DFT results

Calculations on V_Ga near the interface of pseudomorphic Al₀.₂₅Ga₀.₇₅N on GaN(0001) (GaN side of interface 2, the N-face (0001̄) of GaN facing Al₀.₂₅Ga₀.₇₅N, 4.2 Å in, 4 N neighbours) with HSE06 (remark: one site in one model; the defect moves or rebonds away from this site; includes a wider rearrangement of the stack; this method missed its lab check) yield a (+4/+3) charge transition level above the VBM of GaN of 0.16 eV, an EC − Et (+4/+3, GaN) of 3.05 eV, a (+4/+3) charge transition level above the VBM of Al₀.₂₅Ga₀.₇₅N of 0.33 eV, an EC − Et (+4/+3, Al₀.₂₅Ga₀.₇₅N) of 3.38 eV, a (+3/0) charge transition level above the VBM of GaN of 0.85 eV and an EC − Et (+3/0, GaN) of 2.36 eV.
With TASK, we obtain for a near-interface V_Ga at Al₂O₃/GaN(0001) (in the GaN, 0.8 Å away from interface 1 with Al₂O₃, gallium face (0001)) (remark: one site in one model; a metastable level in HSE06; a broken-symmetry spin state; the same calculation in HSE06 missed its lab check) a (0/-1) charge transition level above the VBM of GaN of 0.55 eV.
Calculations on a near-interface H_i at the GaN(0001)/Al₂SiO₅ interface (a-Al₂SiO₅/GaN(0001̄) (N face) interface 2, 2.8 Å into the a-Al₂SiO₅, 1 O bonded at q = +1, 1 Al bonded at q = -1) with HSE06 (remark: one site in one model; its depth differs with its charge; this method missed its lab check) yield a (+1/-1) charge transition level above the VBM of GaN of 2.80 eV, an EC − Et (+1/-1, GaN) of 0.41 eV, an E(+1/-1) − EV, with EV of amorphous Al₂SiO₅ of 3.71 eV and a (+1/-1) charge transition level below the CBM of amorphous Al₂SiO₅ of 2.00 eV.
Calculations on a near-interface H_i at the GaN(0001)/pseudomorphic Al₀.₅Ga₀.₅N interface (2.6 Å into the Al0.5Ga0.5N from interface 2, the N face, (000-1), of GaN against Al0.5Ga0.5N, bonded to 1 Ga + 1 N at charge +1, bonded to 1 Al + 2 Ga at charge -1) with TASK (remark: one site in one model; one charge is only metastable; the same calculation in HSE06 missed its lab check) yield a (+1/0) charge transition level above the VBM of GaN of 3.25 eV.
With HISS, we obtain for oxygen vacancy (V_O) in the vicinity of the SiO₂/GaN(11̄00) interface (a-SiO₂ side, 1.5 Å from interface 1, site with 2 Si nearest neighbors) (remark: one site in one model; a metastable level in HSE06; a nearby site is lower; a lower state of another sort isn't counted; the same calculation in HSE06 missed its lab check) a (+1/0) charge transition level above the VBM of GaN of 1.37 eV.
With HISS, we obtain for a near-interface H_i at the GaN(0001)/HfO₂ interface (GaN side of interface 2, 5.1 Å in, N face (0001̄) against HfO₂, bonds to 1 N when q = +1, to 3 Ga when q = -1) (remark: one site in one model; the same calculation in HSE06 missed its lab check) a (+1/-1) charge transition level above the VBM of GaN of 3.57 eV.
Calculations on the H-decorated V_N near the interface between Si₃N₄ and the polar GaN surfaces (in the GaN, 3.9 Å away from interface 1 with Si₃N₄, gallium face (0001)) with HSE06 (remark: one site in one model; a metastable level; the passivant doesn't stay bonded at the defect; this method missed its lab check) yield a (+2/+1) charge transition level above the VBM of GaN of 2.35 eV.